Computed values

compound	space group	system	method	ionization energy [eV]
K2Mo2O7	C2/m	(110) surface	DFT-r2SCAN	7.22